Computed values

MnNF (Pmn2$_1$, #31) ([001] axis strained by +2%, remaining dimensions unchanged) was studied in PBEsol, where its average nearest-neighbor distance equals 1.849 Å, its shortest bond length from F to its first coordination sphere equals 1.954 Å and its maximum first-shell bond length around fluorine equals 2.183 Å.
Within PBE+D3(BJ), BiSbSeTe2 (P21/m) (+2.4% biaxial strain in the (010) plane, other dimensions held) is found to have an average nearest-neighbor distance of 2.902 Å, a shortest bond length from Sb to its first coordination sphere of 2.711 Å and a maximum first-shell bond length around antimony of 3.321 Å.
CdZn$_3$Se$_2$Te$_2$ (Pm, #6) ((001) in-plane biaxial strain of +2.4%, no out-of-plane cell relaxation) was studied in r²SCAN, where its average nearest-neighbor distance equals 2.564 Å, its shortest bond length from Te to its first coordination sphere equals 2.662 Å and its maximum first-shell bond length around tellurium equals 2.836 Å.
Within PBEsol, MnPtCo$_6$ (P4/mmm, #123) (+3.38% [001]/[100] shear strain) (remark: not the ground state) is found to have an average nearest-neighbor distance of 2.452 Å, a shortest bond length from Mn to its first coordination sphere of 2.431 Å and a maximum first-shell bond length around manganese of 2.514 Å.
An isolated sheet of WReS$_4$ was studied in r²SCAN, where its average nearest-neighbor distance equals 2.388 Å, its thickness between the outermost atoms equals 3.144 Å, its a-axis lattice constant equals 3.237 Å, its lattice parameter b equals 5.518 Å and its mean bond length between the W site and its 6 nearest neighbours equals 2.413 Å.
LiSbS2 (C2/c) was studied in PBEsol (remark: doubtful), where its average nearest-neighbor distance equals 2.604 Å.
Within PBE, LiPd$_2$FeO$_4$ (C2/m, #12) ((010) in-plane biaxial strain of +3%, no out-of-plane cell relaxation) is found to have an average nearest-neighbor distance of 1.939 Å, a shortest bond length from O to its first coordination sphere of 1.874 Å and a maximum first-shell bond length around oxygen of 2.089 Å.
Within PBE, MgHg$_3$S$_3$Se (Pm, #6) ((001) in-plane biaxial strain of +2%, no out-of-plane cell relaxation) is found to have an average nearest-neighbor distance of 2.590 Å, a shortest bond length from Hg to its first coordination sphere of 2.609 Å and a maximum first-shell bond length around mercury of 2.709 Å.